Calculated properties

At the r2SCAN level, the Li interstitial at the interface between Si₀.₅Ge₀.₅ and the Ge(001) substrate (1.55×10¹⁴ atoms/cm²) (remark: the alloy is an ordered stand-in) shows an interface segregation energy E_seg with respect to bulk Ge of -0.07 eV, a bulk-to-interface segregation energy ΔE_seg (Si₀.₅Ge₀.₅ bulk reference) of 0.11 eV and an E(impurity in Si₀.₅Ge₀.₅) − E(impurity in Ge) of -0.18 eV. At the r2SCAN level, Al_Si substitutional impurity at the TiSi(010)∥Si(110) interface (0.8×10¹⁴ atoms/cm²) (remark: the contact is strongly strained; the reference site may not be converged; an idealized interface; this method failed its lab check) shows an interface segregation energy E_seg with respect to bulk Si of -1.34 eV and a bulk-to-interface segregation energy ΔE_seg (TiSi bulk reference) of -1.34 eV. According to HSE06, As replacing Ge or Si at the interface between Si₀.₅Ge₀.₅ and the Si(110) substrate (1.19×10¹⁴ atoms/cm²) (remark: the alloy is an ordered stand-in) has an interface segregation energy E_seg with respect to bulk Si of 0.01 eV, a bulk-to-interface segregation energy ΔE_seg (Si₀.₅Ge₀.₅ bulk reference) of 0.00 eV and an E(impurity in Si₀.₅Ge₀.₅) − E(impurity in Si) of 0.01 eV. According to r2SCAN, S_Ge substitutional impurity at the NiGe(101)∥Ge(111) interface (1.79×10¹⁴ atoms/cm²) (remark: an idealized interface; this method failed its lab check) has an interface segregation energy E_seg with respect to bulk Ge of -2.93 eV, a bulk-to-interface segregation energy ΔE_seg (NiGe bulk reference) of -1.42 eV, an E(impurity in NiGe) − E(impurity in Ge) of -1.50 eV and a Schottky barrier height change for electrons relative to the clean interface of -0.11 eV. At the HSE06 level, N in place of Si at the interface of MoSi2(110) on Si(001) (1.12×10¹⁴ per cm²) (remark: another sort of site lies lower; an idealized interface; the same calculation in r2SCAN failed its lab check) shows a bulk-to-interface segregation energy ΔE_seg (MoSi₂ bulk reference) of -3.85 eV. According to r2SCAN, interfacial Al occupying the Ga site at the Pt(311)/GaN(10-10) contact (2.02×10¹⁴ atoms/cm²) (remark: an idealized interface; this method failed its lab check on Si and Ge) has a bulk-to-interface segregation energy ΔE_seg (GaN bulk reference) of -0.07 eV and a Schottky barrier height change for electrons relative to the clean interface of 0.03 eV. At the HSE06 level, In in place of Si at the interface of Al(001) on Si(001) (1.69×10¹⁴ per cm²) (remark: another sort of site lies lower; the contact is strongly strained; a lone dopant may differ; an idealized interface; the same calculation in r2SCAN failed its lab check) shows an interface segregation energy E_seg with respect to bulk Si of -1.19 eV. At the HSE06 level, the F interstitial at the interface between Si₀.₅Ge₀.₅ and the Si(001) substrate (1.69×10¹⁴ atoms/cm²) (remark: the alloy is an ordered stand-in) shows an interface segregation energy E_seg with respect to bulk Si of -0.02 eV, a bulk-to-interface segregation energy ΔE_seg (Si₀.₅Ge₀.₅ bulk reference) of -0.09 eV and an E(impurity in Si₀.₅Ge₀.₅) − E(impurity in Si) of 0.06 eV. At the HSE06 level, interstitial Cl at the SiO₂/Si(001) interface, graded model (1.69×10¹⁴ atoms/cm²) (remark: another sort of site lies lower; a lone dopant may differ; an idealized interface; this method failed its lab check) shows an interface segregation energy E_seg with respect to bulk Si of -2.28 eV and a ΔV_dopant (electron energy, SiO₂ − Si) of -0.35 eV. According to r2SCAN, Sb in place of Ge or Si at the interface of Ge on Si(001) (0.84×10¹⁴ per cm²) has an interface segregation energy E_seg with respect to bulk Si of 0.04 eV and an interface segregation energy E_seg with respect to bulk Ge of -0.13 eV. At the HSE06 level, yttrium substitution for nickel at the NiSi(101)/Si(111) interface (1.95×10¹⁴ atoms/cm²) (remark: another sort of site lies lower; a lone dopant may differ; an idealized interface; the same calculation in r2SCAN failed its lab check) shows a bulk-to-interface segregation energy ΔE_seg (NiSi bulk reference) of -2.87 eV and a Schottky barrier height change for electrons relative to the clean interface of -0.25 eV. At the HSE06 level, scandium substitution for nickel at the NiGe(101)/Ge(111) interface (1.79×10¹⁴ atoms/cm²) (remark: another sort of site lies lower; a nearly equal site gives another shift; a lone dopant may differ; an idealized interface; the same calculation in r2SCAN failed its lab check) shows a bulk-to-interface segregation energy ΔE_seg (NiGe bulk reference) of -1.45 eV. At the HSE06 level, substitutional B at the SiO₂/Si(110) interface, Si site, graded interface model (1.59×10¹⁴ atoms/cm²) (remark: a nearly equal site gives another shift; this method puts another site lower; an idealized interface; this method failed its lab check) shows an interface segregation energy E_seg with respect to bulk Si of -0.09 eV. According to r2SCAN, H as an interstitial at the interface of Pt(001) on GaAs(001) (1.56×10¹⁴ per cm²) (remark: an idealized interface; this method failed its lab check on Si and Ge) has a bulk-to-interface segregation energy ΔE_seg (GaAs bulk reference) of -1.90 eV, an interface segregation energy E_seg with respect to bulk Pt of -0.61 eV, an energy to move the impurity from the GaAs interior to the platinum interior of -1.29 eV and a Schottky barrier height change for electrons relative to the clean interface of -0.01 eV. According to HSE06, C substituting for Si at the NiSi₂(110)/Si(110) interface (1.59×10¹⁴ atoms/cm²) (remark: another sort of site lies lower; an idealized interface; the same calculation in r2SCAN failed its lab check) has an interface segregation energy E_seg with respect to bulk Si of -0.30 eV, a bulk-to-interface segregation energy ΔE_seg (NiSi₂ bulk reference) of -2.95 eV, an E(impurity in NiSi₂) − E(impurity in Si) of 2.65 eV and a Schottky barrier height change for electrons relative to the clean interface of 0.05 eV. At the r2SCAN level, Si→Sb substitution at the CoSi₂(001)/Si(001) interface (7-fold coordination model) (0.84×10¹⁴ atoms/cm²) (remark: a nearly equal site gives another shift; the contact is strongly strained; the reference site may not be converged; an idealized interface; this method failed its lab check) shows an interface segregation energy E_seg with respect to bulk Si of -0.50 eV and a bulk-to-interface segregation energy ΔE_seg (CoSi₂ bulk reference) of -0.90 eV. According to r2SCAN, C49-TiSi₂(021)/Si(110) interface with Sb substituted for Si (1.19×10¹⁴ atoms/cm²) (remark: the contact is strongly strained; the reference site may not be converged; an idealized interface; this method failed its lab check) has an interface segregation energy E_seg with respect to bulk Si of -1.43 eV, a segregation energy from bulk C49-TiSi₂ of -1.53 eV and an E_seg(from bulk Si) − E_seg(from bulk C49-TiSi₂) of 0.11 eV. At the r2SCAN level, Pt in place of Co at the interface of CoSi2(001) on Si0.5Ge0.5(001) (1.62×10¹⁴ per cm²) (remark: the contact is strongly strained; an idealized interface; this method failed its lab check) shows a bulk-to-interface segregation energy ΔE_seg (CoSi₂ bulk reference) of 0.21 eV. According to r2SCAN, the Si-on-Si₀.₇₅Ge₀.₂₅(001) heterojunction with Se incorporated on an interfacial Ge or Si lattice site (0.83×10¹⁴ atoms/cm²) (remark: the alloy is an ordered stand-in) has a bulk-to-interface segregation energy ΔE_seg (Si₀.₇₅Ge₀.₂₅ bulk reference) of 0.01 eV and an interface segregation energy E_seg with respect to bulk Si of -0.05 eV. At the r2SCAN level, GeO₂ on Ge(111) with B incorporated on Ge sites at the interface (1.79×10¹⁴ atoms/cm²) (remark: an idealized interface; this method failed its lab check) shows an interface segregation energy E_seg with respect to bulk Ge of -1.86 eV. According to HSE06, substitutional C at the SiO₂/Si(001) interface, Si site, graded interface model (1.69×10¹⁴ atoms/cm²) (remark: an idealized interface; this method failed its lab check) has an interface segregation energy E_seg with respect to bulk Si of -0.67 eV and a ΔV_dopant (electron energy, SiO₂ − Si) of -0.03 eV. At the r2SCAN level, Br as an interstitial at the interface of Si0.75Ge0.25 on Si(001) (1.69×10¹⁴ per cm²) (remark: the alloy is an ordered stand-in) shows an interface segregation energy E_seg with respect to bulk Si of -0.18 eV, a bulk-to-interface segregation energy ΔE_seg (Si₀.₇₅Ge₀.₂₅ bulk reference) of 0.02 eV and an E(impurity in Si₀.₇₅Ge₀.₂₅) − E(impurity in Si) of -0.20 eV. According to HSE06, As on the shared Ge/Si sublattice at the interface of NiSi₀.₅Ge₀.₅(010) with Si₀.₅Ge₀.₅(001) (1.62×10¹⁴ atoms/cm²) (remark: a nearly equal site gives another shift; the reference site may not be converged; an idealized interface; the same calculation in r2SCAN failed its lab check) has a bulk-to-interface segregation energy ΔE_seg (Si₀.₅Ge₀.₅ bulk reference) of -0.73 eV, a bulk-to-interface segregation energy ΔE_seg (NiSi₀.₅Ge₀.₅ bulk reference) of -0.28 eV and a partition energy E_part (in NiSi₀.₅Ge₀.₅ − in Si₀.₅Ge₀.₅) of -0.44 eV. At the HSE06 level, interfacial In occupying Al or Ga lattice sites in the Al₀.₂₅Ga₀.₇₅N/GaN(0001) heterostructure (2.85×10¹⁴ atoms/cm²) shows a bulk-to-interface segregation energy ΔE_seg (GaN bulk reference) of -0.06 eV, a bulk-to-interface segregation energy ΔE_seg (Al₀.₂₅Ga₀.₇₅N bulk reference) of 0.02 eV, a partition energy E_part (in Al₀.₂₅Ga₀.₇₅N − in GaN) of -0.08 eV and a change in the band offsets of Al₀.₂₅Ga₀.₇₅N relative to GaN of -0.11 eV.